Computed values

r2SCAN meta-GGA predicts that a Cd_Pd center (site 3 of 4) in Pd₂₀Te₇ (palladium telluride) [R3̄] (1 out of 20) has a lattice parameter a of 12.01 Å, a cell length c of 11.21 Å and a relative change in volume per atom of 1.405 %.

r2SCAN meta-GGA predicts that a Ta_V center in ZrV₂B₂ (zirconium vanadium boride) [I4/mmm] (1 out of 10) has a lattice parameter a of 3.442 Å, a cell length c of 10.02 Å, an average nearest-neighbor distance at the 8-coordinate dopant site of 2.454 Å and a relative change in volume per atom of 1.998 %.

r2SCAN meta-GGA gives an Au_Ag center in W₄Ag intermetallic [I4/m] (1 out of 5) a lattice parameter a of 7.106 Å, a cell length c of 3.204 Å, an average nearest-neighbor distance at the 14-coordinate dopant site of 2.965 Å and a relative change in volume per atom of 0.033 %.

r2SCAN meta-GGA predicts that HfTi₃Mo₄C₈ (hafnium titanium molybdenum carbide) [P2/m] has a lattice parameter a of 5.334 Å, a cell length b of 6.168 Å and a cell length c of 5.389 Å.

r2SCAN meta-GGA predicts that a Cd_Ga center (site 1 of 2) in Ga₃AlSb₄ (gallium aluminum antimonide) [P4̄m2] (1 out of 12) has a lattice parameter a of 4.348 Å, a cell length c of 12.39 Å, an average nearest-neighbor distance at the 4-coordinate dopant site of 2.765 Å and a relative change in volume per atom of 0.963 %.

r2SCAN meta-GGA gives a Ga_Al center in Pd₂CuAl₄ intermetallic [P4/mmm] (1 out of 16) a lattice parameter a of 4.217 Å, a cell length c of 5.949 Å, an average nearest-neighbor distance at the 12-coordinate dopant site of 2.793 Å and a relative change in volume per atom of 0.046 %.

r2SCAN meta-GGA gives a vanadium atom occupying a W lattice site in TaWMoP₃ (tantalum tungsten molybdenum phosphide) [R3] (1 out of 4) a lattice parameter a of 5.642 Å, a cell length c of 9.659 Å, an average nearest-neighbor distance at the 6-coordinate dopant site of 2.441 Å and a relative change in volume per atom of -0.512 %.

r2SCAN meta-GGA predicts that MoNi2Si3 [R3m] has a lattice parameter a of 3.743 Å, a cell length c of 20.20 Å, a ρ of 6.050 g/cm3, a mean nearest-neighbour distance of 2.320 Å and an average distance from Ni to its 8 nearest neighbors of 2.377 Å.

HSE06 hybrid DFT gives Ga₃PAs₂ [C222₁] a lattice parameter a of 5.610 Å, a cell length b of 16.82 Å, a cell length c of 5.608 Å, a ρ of 4.896 g/cm3, a mean nearest-neighbour distance of 2.404 Å and a shortest interatomic distance d_min of 2.379 Å.

DFT (PBEsol) predicts that CuMnSeTe [Cm] has a lattice parameter a of 6.965 Å, a cell length b of 4.073 Å and a cell length c of 7.035 Å.

r2SCAN meta-GGA predicts that La2Pd4Zn3In [P-4m2] has a lattice parameter a of 4.371 Å and a cell length c of 10.57 Å.

DFT (PBEsol) gives Mn substituting for Co in Co2Pd9Au [P4/mmm] (1 in 8) a lattice parameter a of 3.847 Å, a cell length c of 11.57 Å, an average nearest-neighbor distance at the 12-coordinate dopant site of 2.712 Å and a relative change in volume per atom of 0.349 %.

r2SCAN meta-GGA predicts that La₂Pd₆BSn [C2/m] has a lattice parameter a of 10.06 Å, a cell length b of 5.809 Å and a cell length c of 7.458 Å.

r2SCAN meta-GGA gives a Cd_Sn center in chalcopyrite ZnSnAs₂ [I4̄2d] (1 out of 10) a lattice parameter a of 5.859 Å, a cell length c of 11.73 Å, an average nearest-neighbor distance at the 4-coordinate dopant site of 2.622 Å and a relative change in volume per atom of -0.380 %.

r2SCAN meta-GGA predicts that a Sb_Co center in Mn₂CoAl intermetallic [F4̄3m] (1 out of 8) (remark: doubtful: the run may have ended in a false, metastable or unconverged electronic or spin state) has a lattice parameter a of 6.039 Å, an average nearest-neighbor distance at the 8-coordinate dopant site of 2.793 Å and a relative change in volume per atom of 6.798 %.

r2SCAN meta-GGA gives Sn₂Sb₃O₁₀ [C2/m] a lattice parameter a of 5.458 Å, a cell length b of 14.51 Å, a cell length c of 5.094 Å, a ρ of 6.316 g/cm3, a mean nearest-neighbour distance of 2.039 Å and a lattice angle β of the conventional cell of 96.07 deg.

r2SCAN meta-GGA predicts that Ga substituting for Sn in HgSnSe [P3m1] (1 in 9) has a lattice parameter a of 4.186 Å, a cell length c of 5.574 Å, an average nearest-neighbor distance at the 6-coordinate dopant site of 2.829 Å and a relative change in volume per atom of -3.071 %.

r2SCAN meta-GGA gives Pt₅Ag₆ intermetallic [Cm] a lattice parameter a of 14.67 Å, a cell length b of 2.796 Å and a cell length c of 8.697 Å.

DFT (PBEsol) predicts that a Bi_Nb center (next to 5 Au and 9 Nb) in Nb₃Au₂ intermetallic [I4/mmm] (1 out of 15) has a lattice parameter a of 3.397 Å, a cell length c of 15.26 Å, an average nearest-neighbor distance at the 14-coordinate dopant site of 3.087 Å and a relative change in volume per atom of 2.013 %.

r2SCAN meta-GGA gives a Cr_Cu center (next to 4 Al and 4 Cu) in β1-Cu₃Al [Fm3̄m] (1 out of 24) a lattice parameter a of 5.805 Å, an average nearest-neighbor distance at the 8-coordinate dopant site of 2.582 Å and a relative change in volume per atom of 1.169 %.

r2SCAN meta-GGA gives V₄MoPt₅ intermetallic [P4/mmm] a lattice parameter a of 2.688 Å, a cell length c of 19.69 Å, a ρ of 14.88 g/cm3, a mean nearest-neighbour distance of 2.688 Å and a shortest interatomic distance d_min of 2.688 Å.

r2SCAN meta-GGA gives YNiAl4 [P21/m] a lattice parameter a of 4.044 Å, a cell length b of 6.575 Å and a cell length c of 7.939 Å.

HSE06 hybrid DFT gives CsScMnBr₆ (cesium scandium manganese bromide) [P312] a lattice parameter a of 6.974 Å and a cell length c of 8.215 Å.

r2SCAN meta-GGA predicts that an Al_Ga center (site 2 of 2) in In₂GeGa₂Te₅ [Cm] (1 out of 6) has a lattice parameter a of 7.426 Å, a cell length b of 4.278 Å, a cell length c of 17.69 Å, an average nearest-neighbor distance at the 6-coordinate dopant site of 2.906 Å and a relative change in volume per atom of -0.447 %.

r2SCAN meta-GGA gives Hf₃Ni₂Si₄ (hafnium nickel silicide) [C2/m] a lattice parameter a of 9.557 Å, a cell length b of 3.907 Å, a cell length c of 7.591 Å, a ρ of 9.484 g/cm3, a mean nearest-neighbour distance of 2.386 Å and a lattice angle β of the conventional cell of 109.0 deg.

r2SCAN meta-GGA gives KSe (potassium selenide) [P6̄2m] a lattice parameter a of 8.919 Å and a cell length c of 6.048 Å.

r2SCAN meta-GGA gives Si substituting for P in In4PAs3 [Pm] (1 in 4) a lattice parameter a of 7.037 Å, a cell length b of 4.278 Å, a cell length c of 7.404 Å, an average nearest-neighbor distance at the 4-coordinate dopant site of 2.570 Å and a relative change in volume per atom of 0.375 %.

r2SCAN meta-GGA predicts that Co₃Pt₅ intermetallic [P4/mmm] has a lattice parameter a of 2.706 Å and a cell length c of 15.14 Å.

r2SCAN meta-GGA gives Hf2TaNbO8 [Cmm2] a lattice parameter a of 6.832 Å, a cell length b of 6.835 Å and a cell length c of 6.286 Å.

DFT (PBEsol) gives MnCr2GeS6 [R3] a lattice parameter a of 5.943 Å and a cell length c of 15.88 Å.

r2SCAN meta-GGA predicts that N substituting for Se in LaAgSeTe [R-3m] (1 in 8) has a lattice parameter a of 4.692 Å, a cell length c of 36.87 Å, an average nearest-neighbor distance at the 4-coordinate dopant site of 2.581 Å and a relative change in volume per atom of -1.558 %.

r2SCAN meta-GGA gives an Al_In center (site 1 of 2) in YZnIn₆ intermetallic [P4/mmm] (1 out of 24) a lattice parameter a of 6.655 Å, a cell length c of 4.308 Å, an average nearest-neighbor distance at the 12-coordinate dopant site of 3.172 Å and a relative change in volume per atom of -1.046 %.